| Crystal | Case | Theory | Remark | Energy barrier of the reverse step [eV] |
|---|---|---|---|---|
| otherwise clean Si(001)-2×1, strained by +3.0% in its plane | reaction SiH3* → SiH2* + H* (decomposition of an adsorbed fragment; the group's H moves to a surface Si atom that is two bonds from its site) at the two atoms of one dimer (Si-SiH3 and Si-H), 2.51 nm² cell | r²SCAN+rVV10 | this method missed its lab check on barriers; a bare dimer is flat rather than buckled in some state; a spin crossing wasn't calculated; its electronic state is in doubt; on this stretched face a flat dimer may be lower | 0.45 |